- bilayer of α-In2Se3-type Al2Se3 (fourfold side down) with its upper layer shifted 1/6 of the cell's long diagonal from AbBcA AbBcA stacking, sites lettered from the bottom, anions in capitals, AbBcA BcCaB is at 1/3: r²SCAN+rVV10 (remark: not checked against measurements; rough, as the gap is nearly or fully closed) E$_{rel}$ (reference: AbBcA BcCaB stacking) 40.53 meV per unit cell, interlayer spacing d (between the facing atomic planes) 3.654 Å, electrostatic potential of the top vacuum region relative to the bottom one -3807.1 mV